First-principles data

optB88-vdW//rev-vdW-DF2 predicts that the C₆H₆ adsorbate layer on the Si termination of hexagonal MoSi₂(101̄1) (1.78 nm² surface supercell) (remark: not checked against measurements) has an E_ads per adsorbate at 0.6 nm⁻² (average, negative = bound) of -0.60 eV, an E_ads per adsorbate at 1.1 nm⁻² (average, negative = bound) of -0.61 eV, an E_ads per adsorbate at 1.7 nm⁻² (average, negative = bound) of -0.63 eV, an E_ads per adsorbate at 2.2 nm⁻² (average, negative = bound) of -0.65 eV, an E_ads per adsorbate at 2.8 nm⁻² (average, negative = bound) of -0.63 eV and an E_ads per adsorbate at 3.4 nm⁻² (average, negative = bound) of -0.64 eV.